First-principles data

Within r2SCAN on HSE06 geometries, the point defect Fe_Ge in diamond-cubic germanium (Fd3̄m) (at the measured lattice, charge -2, spin 2, about D2d symmetry, nucleus: Fe with 4 Ge at 2.40 Å, part of the defect and with the most spin) (remark: transition-metal guests' couplings missed their lab check; the orbital term is left out, and may be large) is found to have an isotropic ⁵⁷Fe hyperfine coupling a of -1.48 MHz and an axial ⁵⁷Fe hyperfine coupling b (A∥ = a + 2b) of -3.47 MHz.

The Fe_Ga–Zn_Ga center in wurtzite gallium nitride (P6₃mc) (charge 0, spin 2, about C1 symmetry, nucleus: Fe with 4 N at 1.87 to 1.95 Å, part of the defect and with the most spin) was studied in PBEsol on HSE06 geometries (remark: transition-metal guests' couplings missed their lab check; the orbital term is left out, and may be large), where its isotropic ⁵⁷Fe hyperfine coupling a equals -11.6 MHz and its axial ⁵⁷Fe hyperfine coupling b (A∥ = a + 2b) equals 2.85 MHz.